When MoCl5 adsorbed on a full inhibitor layer of (dimethylamino)trimethylsilane (bound by SiMe3(NMe2) → SiC3H9* + C2H6N*; 1.2 per nm²), less one molecule per cell, on W(110) with a (2×1) overlayer of 0.5 ML O in threefold hollow sites (lateral cell area: 1.70 nm²) is calculated with r2SCAN+rVV10, the shortest distance from the molecule's Cl to the surface's W is 2.48 Å, the shortest distance from the molecule's Mo to the surface's W is 2.66 Å, the height of the precursor's Mo above the undisturbed layer's top heavy atom is -1.4 Å and the net Bader charge of the adsorbed molecule is -1.42 e.